First-principles data

CdZn₄STe₄ (I-4, tetragonal), constrained to the MgZn₄STe₄ lattice by r2SCAN -> minimum optical phonon frequency ω_min at the Γ point (imaginary modes negative) 58.11 cm-1, relative permittivity ε_r (electronic contribution, averaged over directions) 7.499, directionally averaged long-wavelength refractive index 2.738
LuCaPO (R-3m) by PBEsol -> minimum optical phonon frequency ω_min at the Γ point (imaginary modes negative) 69.44 cm-1, relative permittivity ε_r (electronic contribution, averaged over directions) 7.217, directionally averaged long-wavelength refractive index 2.686, birefringence n_∥ − n_⊥ relative to the optic axis 0.022
Sn₂Si₂CGe₃ (Pmm2, orthorhombic) by LDA -> minimum optical phonon frequency ω_min at the Γ point (imaginary modes negative) 55.07 cm-1
HfSnS₂Se₂ (Cm, monoclinic), under uniaxial strain of -1.5% in the [001] direction by rVV10 -> minimum optical phonon frequency ω_min at the Γ point (imaginary modes negative) 46.12 cm-1
NiAs-type TiS, -0.8% equibiaxial strain in (10-10) by r2SCAN -> minimum optical phonon frequency ω_min at the Γ point (imaginary modes negative) 246.5 cm-1
SnCl₃Br (Pmn2₁, orthorhombic), under 1.5 GPa pressure by PET-OMat-S+D3(BJ) (machine-learned potential) -> minimum optical phonon frequency ω_min at the Γ point (imaginary modes negative) 37.05 cm-1
PtPdAl₂ (Fm-3m, cubic) by LDA -> minimum optical phonon frequency ω_min at the Γ point (imaginary modes negative) 110.9 cm-1
Ga₂Al₂PSb₃ (P3m1, trigonal) by r2SCAN -> minimum optical phonon frequency ω_min at the Γ point (imaginary modes negative) 41.20 cm-1, lattice thermal conductivity at 300 K, averaged over x, y and z 21.13 W/m-K, 300 K lattice thermal conductivity (LTC) transverse to the c axis 24.70 W/m-K, isotropic average of the lattice thermal conductivity tensor at 300 K in the absence of isotopic disorder 21.53 W/m-K
CuAlSiO₄ (Imma, orthorhombic) by MACE-MPA-0 (machine-learned potential) -> minimum optical phonon frequency ω_min at the Γ point (imaginary modes negative) -45.95 cm-1
MgZn2WN4 (I-42m) by PBEsol -> minimum optical phonon frequency ω_min at the Γ point (imaginary modes negative) 149.0 cm-1, relative permittivity ε_r (electronic contribution, averaged over directions) 6.423, lattice thermal conductivity at 300 K, averaged over x, y and z 36.36 W/m-K, 300 K lattice thermal conductivity (LTC) transverse to the c axis 35.36 W/m-K, c-axis κ_lat at 300 K 38.34 W/m-K, isotropic average of the lattice thermal conductivity tensor at 300 K in the absence of isotopic disorder 38.09 W/m-K
full-Heusler MnCo₂Si, +1.5% equibiaxial strain in (110) by HSE06 -> minimum optical phonon frequency ω_min at the Γ point (imaginary modes negative) 260.8 cm-1
CaMg₃SnN₄ (Cm, monoclinic) by r2SCAN -> minimum optical phonon frequency ω_min at the Γ point (imaginary modes negative) 61.21 cm-1, relative permittivity ε_r (electronic contribution, averaged over directions) 5.659, directionally averaged long-wavelength refractive index 2.379
ScPS₂ (Cm, monoclinic) by PBEsol -> minimum optical phonon frequency ω_min at the Γ point (imaginary modes negative) 99.59 cm-1
NbPt2 (Immm), +3% uniaxial strain along [010], other dimensions held by HSE06 -> minimum optical phonon frequency ω_min at the Γ point (imaginary modes negative) 96.96 cm-1
Hf₂MnVPt₄ (Cmmm, orthorhombic), constrained to the Mo₂MnVPt₄ lattice by PET-OMat-S (machine-learned potential) -> minimum optical phonon frequency ω_min at the Γ point (imaginary modes negative) 82.80 cm-1
In3Ga2As4Sb (R3m) by MACE-MPA-0 (machine-learned potential) -> minimum optical phonon frequency ω_min at the Γ point (imaginary modes negative) 27.38 cm-1